First-principles data

Formula; Symmetry; Case; Method; Remark; Result
wurtzite GaN; P63mc; interstitial Fe, in the lowest form on its migration path; DFT (r2SCAN); "the supercell may bias an open shell's anisotropy; not checked against measurements"; "lowest eigenvalue of the elastic dipole tensor in charge state +2, with the Fermi level at the VBM (positive for lattice expansion) 15.4 eV; intermediate principal value of the force dipole tensor (elastic dipole, positive for dilation of the crystal) in the +2 charge state, E_F at the valence band top 19.5 eV; most positive principal value of the elastic dipole tensor for charge state +2, Fermi level pinned at the VBM (positive for an expansive defect) 19.5 eV"
buckled-dimer p(2×2) phase of the clean Si₀.₅Ge₀.₅ (100) face; -; reaction SiH3Cl → SiH3* + Cl*, in-plane cell area 1.22 nm²; HSE06-D3(BJ)//r²SCAN+rVV10; "not checked against measurements; one random arrangement of the alloy"; reaction energy with the products still adsorbed, referenced to the separated reactants -1.76 eV
TiN(100) (bare) versus OH-terminated a-SiO₂ at 4.1 per nm²; -; "initial uptake of tricarbonyl(trimethylenemethane)ruthenium after the inhibitor benzenethiol (100 Pa; a layer with a one-molecule gap in each cell wherever it stays), precursor partial pressure 10 Pa"; transition-state theory on optB88-vdW//r²SCAN+rVV10 (no better than guessing on published processes); "r2SCAN+rVV10 missed its lab check on sticking probabilities; first steps on ideal surfaces, not a film's selectivity; one patch of a glass that a learned potential made; the limits are for a further step that takes 1 s or no time; the reference surface relaxed to a lower form; the slab has a lower form; this approach missed its lab check on selectivity; uptake on TiN(100) is rough"; "lower limit of log10 of the uptake rate on TiN(100) over that on SiO₂ at 250 °C -4.7; lower limit of log10 of the uptake rate on TiN(100) over that on SiO₂ at 350 °C -5.1; upper limit of the base-10 logarithm of the uptake rate on TiN(100) relative to SiO₂ at 250 °C -2.5; upper limit of the base-10 logarithm of the uptake rate on TiN(100) relative to SiO₂ at 350 °C 0.0"
gas-phase abstraction Rh(EtCp)(chd) + H → Rh(cyclo[C(CH2CH2)CHCHCHCH])(chd) + H2; -; chd: 1,3-cyclohexadiene; transition-state theory with Eckart tunneling on ωB97M-V//ωB97X-D3(BJ); "not checked against measurements; the pair may be trapped as a complex"; "base-10 logarithm of the limiting high-pressure rate constant k_∞ in cm³ molecule⁻¹ s⁻¹ at 100 °C -16.3; base-10 logarithm of the limiting high-pressure rate constant k_∞ in cm³ molecule⁻¹ s⁻¹ at 200 °C -15.2; base-10 logarithm of the limiting high-pressure rate constant k_∞ in cm³ molecule⁻¹ s⁻¹ at 300 °C -14.4; base-10 logarithm of the limiting high-pressure rate constant k_∞ in cm³ molecule⁻¹ s⁻¹ at 400 °C -13.9"
3C-SiC; #216; point defect La_Si; r²SCAN with HSE06 band edges; "a further charge may be stable; this method missed its lab check"; lower end of the stable charge-state range -1 e
amorphous In-Ga-Zn oxide (In:Ga:Zn = 1:3:2); -; "O atom (bonded to 1 In, 1 Ga and 2 Zn; 3.32 Å from the defect) at an O vacancy (charge +2; the missing O was bonded to 1 In, 1 Ga and 1 Zn; nearest metals In at 2.4 Å, Zn at 2.4 Å, Ga at 3.2 Å, Ga at 3.3 Å and In at 3.4 Å)"; DFT (r2SCAN); "not checked against measurements; a learned potential made the glass; includes a lasting rearrangement of the glass; without the cell's charged background, about 0.2 eV higher per unit of positive charge; with the core hole its sign may differ"; "O 1s XPS binding energy shift (initial-state approximation) referenced to the mean of all O sites in the defect-free film 0.37 eV; initial-state chemical shift of the O 1s XPS binding energy from the same atom's defect-free value 0.30 eV"
(112̄0) surface of α-AlF₃; -; reaction AlH3* → Al vacancy + AlH3(g) at a top Al atom (originally bonded to 5 F), 1.39 nm² slab cell; HSE06-D3(BJ)//r²SCAN+rVV10; "not checked against measurements; a state may be metastable"; desorption energy of the etching product 2.99 eV
interstitial H near the interface of Al2O3 on GaN(0001); -; 2.5 Å into the GaN from interface 1, the Ga face, (0001), of GaN against Al2O3, bonded to 1 N at charge +1, bonded to 2 Ga at charge -1, Fermi level at the VBM of GaN, against H2 molecules; DFT (r2SCAN); "one site in one model; not checked against measurements"; "ΔE_f, charge state 0 2.84 eV; ΔE_f, charge state -1 4.08 eV"
[RuO(H₂O)₅]²⁺ + HF ⇌ [RuF(OH)(H₂O)₄]²⁺ + H₂O in water; -; -; PBE0-D3(BJ)/SMD//B3LYP-D4 with 12 explicit outer waters; not checked against measurements, and ωB97M-V/SMD's mean absolute error on binding constants is 1.8 log units; log K value for the reaction at 25 °C -1.3
otherwise H-covered Ge(110); -; band of the symmetric Ge-H stretch of GeH3 bonded to Ge (one mode per cell) at the reacting site before the step GeH3* → GeH* + H2(g) (at two bonded surface atoms (Ge-GeH3 and Ge-H)), 1.4 nm² cell; DFT (PBEsol); not checked against measurements; per-cell infrared absorption intensity for light polarized normal to the surface 39 km/mol
monoclinic GaAl₇N₈; #8; point defect Pt_Al, ordered alloy, Wyckoff position 2a, coordinated by 4 N at an average distance of 1.90 Å; DD-RSH-CAM; -; "r_min(Pt–N), charge state q = -3 2.09 Å; magnitude of the Pt displacement from its lattice site for defect charge -3 0.58 Å"
a-ZrO₂; -; reaction Zr-O + H2 → Zr-H + H-O of one molecule with one Zr-O bond, attack on the Zr of an ZrO7 unit at one 2.01 Å bond chosen for a low saddle point, leaving O shared by 2 Zr with a bridging angle of 150°; rev-vdW-DF2 on r²SCAN+rVV10 geometries; "barely checked against measurements; a learned potential made the glass; other bonds change too; probably about 0.2 eV too low, to judge by coupled cluster on molecules; the search is unsure in glasses with a metal; the attacked bond doesn't fully break"; "transition-state energy relative to the gas-phase molecule and pristine glass 0.93 eV; ΔE‡ relative to the molecule's lowest minimum beside the bond 0.61 eV"
a single Ru adatom at an A step (with a square microfacet), with Ag in every third site of its edge, of Ru(0001); -; -; transition-state theory on RPBE with PBEsol's prefactor; "the same calculation in r2SCAN+rVV10 missed its lab check on barriers; the adatom is metastable, as it's lower once it enters or rearranges the surface; the added element's arrangement is assumed"; "k_hop,down per path (T = 25 °C) 0.068 s⁻¹; k_hop,down per path (T = 100 °C) 40 s⁻¹; k_hop,down per path (T = 250 °C) 57000 s⁻¹; k_hop,down per path (T = 400 °C) 3.2e+06 s⁻¹"
gaseous SiF4(thf); -; name: tetrafluoro(tetrahydrofuran)silicon; ωB97M-V//ωB97X-D3(BJ); not checked against measurements; "VIE 10.90 eV; IE_ad (cation made up of loosely associated fragments) 9.34 eV"
diamond (C); -; point defect Bi_C, q = +1, defect density 1×10²⁰ cm⁻³, without phonon-carrier scattering; HSE06 (partly with r²SCAN force constants) + T-matrix and Boltzmann transport; "the same calculation in r2SCAN missed its lab check on dopants that give free carriers; from a small supercell, whose images affect the defect strongly"; "average phonon-defect scattering rate at 4 THz due to force-constant changes only 0.22 ns⁻¹; average phonon-defect scattering rate at 6 THz due to force-constant changes only 1.2 ns⁻¹; average phonon-defect scattering rate at 8 THz due to force-constant changes only 4.2 ns⁻¹; average phonon-defect scattering rate at 12 THz due to force-constant changes only 38 ns⁻¹; average phonon-defect scattering rate at 16 THz due to force-constant changes only 180 ns⁻¹; average phonon-defect scattering rate at 24 THz due to force-constant changes only 100 ns⁻¹"
W(NtBu)2(NMe2)2 adsorbed on hydroxylated monoclinic HfO2(-111), with 2.3 terminal OH, 2.3 bridging OH and 2.3 H2O per nm²; -; non-dissociative adsorption, θ = 0.57 nm⁻²; rev-vdW-DF2//r²SCAN+rVV10; not checked against measurements; E_ads (negative for stable adsorption) -0.79 eV
monoclinic Zr₇As₄; #12; r2SCAN-relaxed structure, b < c < a; r²SCAN + SOC + Boltzmann transport with a constant mean free path; "the same calculation in r2SCAN missed its lab check; so anisotropic that a polycrystal's value can lie far from the mean"; "n_H(295 K) from the magnitude of the mean Hall coefficient 3.33 ×10²² cm⁻³; Hall mobility per nanometre of carrier mean free path (T = 295 K) 0.647 cm²/(V s)"
bare monoclinic WO3(001); -; ordered monolayer of the carboxylic acid C19H38O2 (R-COOH → RCOO* + H*, R = octadecyl, H* on a surface anion), 1.84 molecules per nm², 1 per cell; BEEF-vdW on rev-vdW-DF2 geometries; "not checked against measurements; protons moved, so the layer isn't quite the equation's product"; per-molecule reaction energy ΔE_r (from the uncoated surface and gaseous reactant, ΔE_r < 0 favorable) -2.01 eV
rutile TiO2 with 1 Sn for Ti in 16 formula units; -; stress-free; DFT (PBEsol); not checked against measurements; energy above the phase-separated mixture of 0.937 rutile TiO₂ and 0.063 rutile SnO₂ 21.5 meV per formula unit
clean TiN(100); -; "reaction EtOH → OEt* + H* (by O-H scission, with the H going to the surface's N; EtOH = ethanol), A = 1.16 nm², P = 10 Pa"; transition-state theory on rev-vdW-DF2//r²SCAN+rVV10; this method missed its lab check on sticking probabilities; "activation energy for reaction out of the adsorbed state from the Arrhenius equation at 250 °C 0.23 eV; log10 of the forward rate constant from the adsorbed state (s⁻¹) at 250 °C 10.4; log10(k_−1/s⁻¹) for the reverse step at 250 °C 11.1; log10 of the forward turnover frequency in s⁻¹ at 250 °C, neglecting the reverse reaction 4.3"
an isolated pair of neutral Se and Rb atoms; -; lowest electronic state found, head-on collision, by centre-of-mass energy; scalar-relativistic PBE0; not checked against measurements; "minimum approach distance at an energy of 1 eV 2.090 Å; minimum approach distance at an energy of 3 eV 1.963 Å; minimum approach distance at an energy of 10 eV 1.719 Å; minimum approach distance at an energy of 30 eV 1.433 Å; minimum approach distance at an energy of 100 eV 1.127 Å; minimum approach distance at an energy of 300 eV 0.855 Å"
reaction 6 AlH3(N(CH3)3)(g) + Ru(CO)4(g) → RuAl6(s) + 6 N(CH3)3(g) + 4 CO(g) + 9 H2(g); -; -; CCSD(T) with measured sublimation enthalpies and rev-vdW-DF2's formation energy of the solid; -; Δ_rH(298 K) -0.98 eV
amorphous indium gallium zinc oxide with an atomic ratio of In:Ga:Zn = 2:1:1; -; O atom (bonded to 3 In at 2.07 to 2.14 Å), non-defective cell, melt-quench realization 3; r²SCAN with semicore states; "such values missed their lab check; a learned potential made the glass"; ¹⁷O C_Q 5.29 MHz
SnO2 (P42/mnm) with Ti on 4.17% of the Sn sites (1.1×10²¹ cm⁻³); -; periodic array of neutral dopants, at the undoped r2SCAN lattice, no spin-orbit coupling; HSE06 on r²SCAN geometries; not checked against measurements; "mean energy of the second-lowest Ti d level in the conduction band (above the valence band edge) 4.78 eV; bottom of the second-lowest Ti d level in the conduction band (above the valence band edge) 4.66 eV; top of the second-lowest Ti d level in the conduction band (above the valence band edge) 4.87 eV; filling of the second-lowest Ti d level in the conduction band 0.0 %; share on Ti of the second-lowest Ti d level in the conduction band 82 %"
polar orthorhombic (Pca21) Hf₀.₅Zr₀.₅O₂ with Si on 3.12% of the cation sites; -; 0 GPa, one Zr₁₆Hf₁₅SiO₆₄ quasirandom supercell, lowest of the unconstrained ferroelectric switching paths found, 32 formula units; HSE06 on r²SCAN+rVV10 geometries; not checked against measurements; barrier height for polarization switching 11.8 meV per formula unit
corundum (Al₂O₃); -; point defect Cᵢ, charge +3, spin 1/2, about C1 symmetry, nucleus: O with 4 Al at 1.86 to 1.98 Å, 2.44 Å from the atom with the most spin; r²SCAN on HSE06 geometries; "a lower, rearranged state exists; in a test radical the isotropic part was over 25% off the all-electron value"; "isotropic ¹⁷O hyperfine constant A_iso -17.5 MHz; electron–nuclear dipolar coupling constant T for ¹⁷O (A∥ = A_iso + 2T) -7.06 MHz"
orthorhombic NbRuP; #62; r2SCAN-relaxed structure, b < a < c; r²SCAN + SOC; -; "ρ₀λ product along a (constant mean free path approximation) 37.6 ×10⁻¹⁶ Ω m²; product of bulk resistivity and electron mean free path for current along b, with constant mean free path 32.7 ×10⁻¹⁶ Ω m²; ρ₀λ product along c (constant mean free path approximation) 67.6 ×10⁻¹⁶ Ω m²; ρ_0λ from the directionally averaged conductivity in the constant-mean-free-path approximation 41.7 ×10⁻¹⁶ Ω m²"
bare Cu(111); -; "reaction Hf(NMe2)4 → C8H23HfN4* + H* (by C-H scission; Hf(NMe2)4 = tetrakis(dimethylamido)hafnium) at a full inhibitor layer of thiophene (bound by thiophene → C4H3S* + ½ H2; 4.7 per nm²), 1.48 nm² cell"; rev-vdW-DF2//r²SCAN+rVV10; "not checked against measurements; a product has no bond to the surface, and might desorb; the inhibitors move aside, over an unknown barrier"; reaction energy with the products still adsorbed, referenced to the separated reactants 0.96 eV
elementary step NO* + * → N* + O* on Ir(111) with 9.7 O/nm² pre-adsorbed; -; slab cell with a surface area of 1.03 nm²; optB88-vdW//rev-vdW-DF2; "the same calculation in rev-vdW-DF2 missed its lab check on clean surfaces' barriers; the barrier may be too high, as the path starts above the reactants' lowest state; the layer rearranges into a higher form than its reference, and a lower one may exist; the search may have missed a lower arrangement of the layer"; ΔE_TS relative to the clean surface (gas-phase reference for both) 1.82 eV
first transition state (TS1) in the aqueous reaction of F⁻ with Ge(SiH₃)(OH)₂-SiH₃ (SiGe model cluster, Ge-Si scission); -; "4 further explicit waters, etchant at 1 mol/L, associative path; at this point: Ge-F forms"; ωB97M-V/SMD//B3LYP-D4; -; "WBI(Ge–Si_leaving) 0.96; IAO partial charge of the central Ge 0.86 e; intrinsic atomic orbital (IAO) charge of the departing silicon 0.44 e; Wiberg bond index of the forming Ge–F bond 0.11"
cubic BAs; -; point defect Ni_B, net charge: -1, number of unpaired electrons: 2; hybrid DFT (HSE06); "from a small supercell, whose images affect the defect strongly; rough, as an atom is too loosely held to be harmonic"; "Ni self-force constant along the softest principal axis 13.5 eV/Å²; on-site IFC of Ni (intermediate axis) 13.5 eV/Å²; on-site spring constant k_max of nickel in the direction of greatest stiffness 19.9 eV/Å²"
Nb substituting for one Si atom at a depth of 3.0 Å in Co/Si-terminated CoSi(100); -; -; BEEF-vdW on rescaled rev-vdW-DF2 geometries; the same calculation in rev-vdW-DF2 missed its lab check on pure metals; segregation energy relative to the equivalent site 4.4 Å below the surface (negative if this site is favored) -0.07 eV